When the GaH + H₃CH₂Si–PH₂ insertion reaction is calculated with CCSD(T) at the basis limit, the dissociation energy of the complex back to reactants is 29.35 kJ/mol, the barrier to insertion is 70.16 kJ/mol and the reaction energy ΔE is -97.38 kJ/mol.
We ran ωB97M-V (PySCF, basis: jun-cc-pV(Q+d)Z) on the insertion of SiHF into the H₃Si–Cl bond and found that its dissociation energy of the complex back to reactants is 22.24 kJ/mol, its barrier to insertion is 14.09 kJ/mol and its reaction energy ΔE is -186.40 kJ/mol.
When the AlCl + H₃Si–NH₂ insertion reaction is calculated with OrbMol (a learned potential, on PBE0 structures), the dissociation energy of the complex back to reactants is 36.41 kJ/mol, the barrier to insertion is 71.50 kJ/mol and the reaction energy ΔE is -109.10 kJ/mol.
We ran OrbMol (a learned potential, on PBE0 structures) on the insertion of CF2 into H3Si-Cl and found that its dissociation energy of the complex back to reactants is 5.96 kJ/mol, its barrier to insertion is 53.35 kJ/mol and its reaction energy ΔE is -85.20 kJ/mol.
We ran OrbMol (a learned potential, on PBE0 structures) on the Si(OH)(NH₂) + H₃Si–PH₂ insertion reaction and found that its dissociation energy of the complex back to reactants is 8.38 kJ/mol, its barrier to insertion is 114.53 kJ/mol and its reaction energy ΔE is -106.32 kJ/mol.
We ran MP2 (PySCF) on the insertion of AlH into H3Si-Cl and found that its dissociation energy of the complex back to reactants is 13.65 kJ/mol, its barrier to insertion is 34.01 kJ/mol and its reaction energy ΔE is -192.44 kJ/mol.
We ran CCSD(T) (PySCF, jul-cc-pV(D+d)Z) on the insertion of SiF2 into H3Ge-OSiH3 and found that its dissociation energy of the complex back to reactants is 50.95 kJ/mol, its barrier to insertion is -0.71 kJ/mol and its reaction energy ΔE is -211.91 kJ/mol.
We ran OrbMol (a learned potential, on PBE0 structures) on the insertion of Al(CH₃) into the ClH₂Si–Cl bond and found that its dissociation energy of the complex back to reactants is 10.64 kJ/mol, its barrier to insertion is 37.88 kJ/mol and its reaction energy ΔE is -171.91 kJ/mol.
When the C(OH)₂ + H₃Si–PH₂ insertion reaction is calculated with MP2 (PySCF), the dissociation energy of the complex back to reactants is 18.11 kJ/mol, the barrier to insertion is 53.17 kJ/mol and the reaction energy ΔE is -127.33 kJ/mol.
When the insertion of SiFCl into H3Ge-Cl is calculated with OrbMol (a learned potential, on PBE0 structures), the dissociation energy of the complex back to reactants is 22.39 kJ/mol, the barrier to insertion is 43.50 kJ/mol and the reaction energy ΔE is -163.96 kJ/mol.
We ran OrbMol (a learned potential, on PBE0 structures) on the insertion of AlCl into H3SiH2Si-I and found that its dissociation energy of the complex back to reactants is 21.83 kJ/mol, its barrier to insertion is 49.94 kJ/mol and its reaction energy ΔE is -129.40 kJ/mol.
When the insertion of SnHF into H3Si-PH2 is calculated with r2SCAN (PySCF), the dissociation energy of the complex back to reactants is 65.46 kJ/mol, the barrier to insertion is 72.83 kJ/mol and the reaction energy ΔE is -72.45 kJ/mol.